isolated slab with 2 metal-atom layers built from bulk ferroelectric Pca21 ZrO₂ in the (001) orientation, polar axis along c, clean surfaces, labeled by the as-cut polarization by r²SCAN+rVV10 (remark: not checked against measurements; the film left that phase as it relaxed, and what it became depends on the search) => mean bond length in cation layer 1 (counted from the polarization's positive face) 2.039 Å, mean bond length in cation layer 2 (counted from the polarization's positive face) 2.039 Å
gas-phase dissociation Zn(CH2Ph)Cl → ZnCl + CH2Ph by PBE0-D3(BJ)//ωB97X-D3(BJ) (remark: not checked against measurements) => bond dissociation energy at 0 K 2.51 eV
amorphous indium gallium zinc oxide with an atomic ratio of In:Ga:Zn = 1:3:2, Zn atom (bonded to 4 O at 1.95 to 2.02 Å), quenched sample no. 5, free of defects by LAK on r²SCAN geometries (remark: such values missed their lab check; a learned potential made the glass) => quadrupole coupling C_Q of ⁶⁷Zn 25.0 MHz
α-cristobalite SiO₂(101) surface with a single-silanol density of 4.9 nm⁻², reaction O-MoCl4* + SiH4 → O-MoHCl3* + SiH3Cl (ligand swap with a co-reactant; following O-H* + MoCl5 → O-MoCl4* + HCl; the grafted Mo is bonded to one O of the surface), periodic surface cell, 1.63 nm² by r²SCAN+rVV10 => length of the new Mo-H bond in the product 1.66 Å
4H-SiC in P63mc, Be on C's site, on the quasi-cubic site of C, net spin 1 μB at charge +3 and 0 μB at charge +2 by DFT-HSE06 (remark: it has rearranged away from the named sites; such values missed their lab check) => emission width at 0 K (electron capture at charge +3) 0.41 eV
diffusion of the Si self-interstitial along the coincidence interface of B20 CoSi(001) with Ta-terminated WC-type TaN(0001), coincidence-site match of 8:21 surface cells, θ = 0°, TaN strain -0.5%, -1.5% by DFT-PBEsol (remark: the same calculation in r2SCAN missed its lab check; an idealized interface; a path might leave an antisite behind; not relaxed in its magnetic state; the defect's lowest form includes an antisite, and might come apart; the interface was relaxed in a higher electronic state) => migration barrier in the easiest direction minus the bulk's 1.41 eV, migration barrier in the easiest direction minus the bulk's, plus the segregation energy -3.03 eV
Hf₀.₅Zr₀.₅O₂ (polar orthorhombic Pca2₁) doped with Gd on 6.25% of the cation sublattice and charge-balanced by vacancies on 1.56% of O sites, ε_biax = -3%, (001) film, one Hf₁₅Zr₁₅Gd₂O₆₃ SQS, monodomain, axes: 1 long, 3 along P (P = 0 in fluorite) by DFT (LDA) (remark: not checked against measurements) => elastic constant C44 87 GPa, elastic constant C55 94 GPa, elastic constant C66 139 GPa
Cu in Fm-3m, O-O pair (interstitial O), 108-site supercell, 3.73 Å apart, sharing 1 host neighbour, each O beside 6 Cu by PBEsol on rescaled r²SCAN geometries (remark: not checked against measurements) => binding energy (positive if they attract) -0.095 eV
diamond cubic Si in Fd-3m, Al on Si's site next to interstitial O, in its lowest form at each charge by DFT-r2SCAN (remark: one charge would lose its carrier to a band) => transition level above valence band (+1/-1) -0.02 eV, pressure coefficient of the transition level's height above the valence band (+1/-1) 23 meV/GPa, pressure coefficient of the transition level's depth below the conduction band (+1/-1) -40 meV/GPa
gas-phase ion-pair formation e⁻ + TiCl3(SMe) → TiCl3⁻ + SMe⁺ + e⁻ by ωB97M-V//ωB97X-D3(BJ) (remark: not checked against measurements; unsure, as CCSD(T) disagrees) => thermochemical threshold energy at 0 K 9.44 eV
gaseous Zn(allyl)Cl, name: (allyl)chlorozinc by r²SCAN-D4//ωB97X-D3(BJ) (remark: not checked against measurements) => vertical ionization energy 8.90 eV, adiabatic ionization energy 8.41 eV, adiabatic electron affinity 0.62 eV, anion vertical detachment energy 1.62 eV
aqueous complexation of [VO(OH)₃] by C₂H₄O₂ to produce [VO(C₂H₃O₂)(OH)₂(H₂O)], ligand, in any protonation state: acetate by PBE0-D3(BJ)/SMD//B3LYP-D4 with no outer waters (remark: not checked against measurements, and ωB97M-V/SMD's mean absolute error on binding constants is 8.1 log units) => log10 of the equilibrium constant at 25 °C -5.2
cubic zinc-blende Al₀.₈₃Sc₀.₁₇N with 16.7% of the cations substituted by La, unstressed, disorder represented by a single Al₃₂Sc₈La₈N₄₈ quasirandom cell by DFT-PBEsol (remark: not checked against measurements) => lattice constant a 4.635 Å
stack of nitrided SiO2 on Si(001), interface number 1 by DFT-r2SCAN (remark: one small model of the interface; the same calculation in HSE06 missed its lab check) => valence band offset (VBM of Si less that of amorphous SiO2) 3.22 eV, conduction band offset (CBM of amorphous SiO2 less that of Si) 2.38 eV
monoclinic hafnium dioxide in No. 14, Ti at an interstitial site, net magnetization 0 μB (q = +4), 1 μB (q = +3) by DFT-r2SCAN => mass-weighted displacement ΔQ between the charge states (+4/+3) 3.55 amu^½ Å, largest displacement of an atom between the charge states (+4/+3) 0.28 Å
wurtzite Al₀.₆₇Sc₀.₃₃N(0001) capacitor with short-circuited Al(111) electrodes, 8-cation-layer monodomain film, minority cations ordered in zigzag chains, sharp interfaces, fcc Al electrodes strained to the film lattice, layer index increasing in the direction of the polarization by r²SCAN+rVV10 (remark: not checked against measurements; an electrode reconstructed) => density of states at the Fermi level in cation plane 1 0.029 per eV per cation, density of states at the Fermi level in cation plane 2 0.0037 per eV per cation, density of states at the Fermi level in cation plane 3 0.00052 per eV per cation, density of states at the Fermi level in cation plane 4 0.00014 per eV per cation, density of states at the Fermi level in cation plane 5 0.00022 per eV per cation, density of states at the Fermi level in cation plane 6 0.0012 per eV per cation
amorphous indium gallium oxide with an atomic In:Ga ratio of 1:5, In atom (neighbours O at 2.06, 2.12, 2.16, 2.17, 2.27 and 2.36 Å; nearest metal Ga at 3.06 Å; 4.3 Å from the defect) at an O vacancy holding one H (charge 0; as H on metal; the missing O was bonded to 1 In and 2 Ga; nearest metals Ga at 1.8 Å, In at 2.1 Å, Ga at 2.7 Å, Ga at 3.5 Å and Ga at 3.6 Å) by LAK on r²SCAN geometries (remark: a learned potential made the glass; it may ionize in a larger cell; this form is never the stable one in HSE06) => net s spin on the atom (in its PAW sphere) 0.005 electrons, net p spin on the atom (in its PAW sphere) 0.001 electrons, net d spin on the atom (in its PAW sphere) 0.000 electrons
individual Hf atom on a free-standing 1H-WS₂ membrane with a hole of one W atom and the six S atoms bonded to it, transition-state structure for through-plane migration across the sheet by r²SCAN+rVV10 => distance from the sheet's mid-plane 0.00 Å, Bader charge of Hf 1.28 e, Hirshfeld moment of Hf 0.31 μB, net spin moment 2 μB, shortest Hf-W distance 3.02 Å, deformation energy of the sheet 0.40 eV
SrHg₂In₂ in No. 139, r2SCAN-relaxed structure by LAK => mean Fermi velocity 9.91 ×10⁵ m/s
gas-phase dissociation InHEt → InEt + H by PBE0-D3(BJ)//ωB97X-D3(BJ) (remark: not checked against measurements) => bond dissociation energy at 0 K 1.44 eV
MoO(OH)Cl2 adsorbed on Mo(111) by rev-vdW-DF2 (remark: some starts fell apart, so it may be short-lived) => shortest bond from adsorbate Mo to surface Mo 2.54 Å, shortest bond from adsorbate Cl to surface Mo 2.52 Å, shortest bond from adsorbate O to surface Mo 2.01 Å, longest Mo-Cl bond length within the adsorbate 2.65 Å, longest Mo-O bond length within the adsorbate 2.15 Å, O-H bond length within the adsorbate 0.98 Å
aqueous-phase reaction of HF with Si(SiH₃)₂(OH)-SiH₃ (Si cluster model) that breaks the Si-Si bond, 3 additional explicit water molecules, 1 M etchant, associative mechanism by ωB97M-V/SMD//B3LYP-D4 (remark: this method missed its lab check) => Gibbs energy of the reactant complex relative to the separated reactants (25 °C) 19.6 kJ/mol, Gibbs energy of the first transition state relative to the separated reactants (Si-F forms and 2 H transfers, 25 °C) 66.0 kJ/mol, Gibbs energy of the intermediate relative to the separated reactants (adduct, 25 °C) 65.5 kJ/mol, Gibbs energy of the second transition state relative to the separated reactants (Si-Si breaks and 2 H transfers, 25 °C) 93.2 kJ/mol, Gibbs energy of the product complex relative to the separated reactants (25 °C) -84.4 kJ/mol
N on O's site in amorphous Ga2O3, at an O site originally bonded to Ga at 1.81 Å, Ga at 1.87 Å, Ga at 1.92 Å by DFT-r2SCAN (remark: a learned potential made the glass; not checked against measurements, and a related check on crystals missed; the RPA puts such levels lower in energy; one site in one model) => transition level below conduction band (+1/-1) 1.48 eV
reaction NH* + O* → OH* + N* on Ir(111) by harmonic transition-state theory on r²SCAN+rVV10//rev-vdW-DF2 (remark: the same calculation in rev-vdW-DF2 missed its lab check on barriers) => log10 of the forward rate constant in s⁻¹ (200 °C, per site at unit coverages) -2.9, log10 of the forward rate constant in s⁻¹ (300 °C, per site at unit coverages) -0.1, log10 of the forward rate constant in s⁻¹ (400 °C, per site at unit coverages) 1.9, log10 of the backward rate constant in s⁻¹ (300 °C, per site at unit coverages) 3.2